Computed values

| compound | case | theory | ⁶⁹Ga quadrupolar coupling constant C$_Q$ [MHz] | site spin magnetisation (Voronoi-cell integration) [electrons] |
|---|---|---|---|---|
| wurtzite gallium(III) nitride | Mn–Li complex (Mn$_\text{Ga}$–Li$_\text{Ga}$), charge 0, spin 1, about Cs symmetry, nucleus: Ga with 4 N at 1.93 to 2.02 Å, 3.19 Å from the atom with the most spin | PBEsol on HSE06 geometries | 19.7 | 0.007 |